Simulation summary

* L12 Fe₃Ge, uniaxially strained by -1% along [111]: LDA theoretical bandgap 0.00 eV
* Pb₃Zn₂BaS₆ (C2/m): r2SCAN lowest zone-center optical phonon frequency (negative if imaginary) -66.16 1/cm
* Sc2Zr2Cd (I4/mmm): r2SCAN mass density 5.585 g/cm³, average nearest-neighbor distance ⟨d_NN⟩ 3.134 Å, lattice constant a 3.247 Å, cell length c 21.70 Å, average Cd-site bond length (12 nearest neighbors) 3.146 Å
* β-ZrSi (Cmcm): PET-OMAD-S (machine-learned potential) G_H 87.58 GPa, Hill Young's modulus E_H 215.5 GPa, Poisson's ratio (Voigt–Reuss–Hill average) 0.231, speed of sound (longitudinal, polycrystalline) 6.605 km/s, transverse acoustic velocity v_T in polycrystalline form 3.909 km/s, Debye characteristic temperature from elastic data 498.6 K
* LiAg3HfSe4 (P-43m): DD-r2SCANH theoretical bandgap 2.69 eV
* Ta₄CO₃ (Pm-3m): SevenNet-0 (machine-learned potential) average volume per atom 11.6 Å^3/atom
* Ag₄SrBaGe₂Si₂ (Amm2): r2SCAN (remark: without LO-TO splitting) highest phonon wavenumber at q = 0 (without LO–TO splitting) 314 1/cm
* Al₂Ga₃P₂Sb₃ (R3m): HSE06 theoretical direct band gap 0.779 eV
* Cd4BeSe2Te3 (Imm2): PBEsol G_H 17.30 GPa, Hill Young's modulus E_H 46.40 GPa, Poisson's ratio (Voigt–Reuss–Hill average) 0.341, speed of sound (longitudinal, polycrystalline) 3.546 km/s, transverse acoustic velocity v_T in polycrystalline form 1.742 km/s
* Hf2Ti2CN3 (Pmmm): PET-MAD-S 1.6 (machine-learned potential) (remark: without LO-TO splitting) highest phonon wavenumber at q = 0 (without LO–TO splitting) 679 1/cm
* RhFeZr₂ (P4/mmm): MACE-MPA-0 (machine-learned potential) (remark: without LO-TO splitting) highest phonon wavenumber at q = 0 (without LO–TO splitting) 217 1/cm
* AlB₆N₄P₃ (R3m), under biaxial strain of -1.5% in the (0001) plane: MACE-MPA-0 (machine-learned potential) (remark: without LO-TO splitting) highest phonon wavenumber at q = 0 (without LO–TO splitting) 1090 1/cm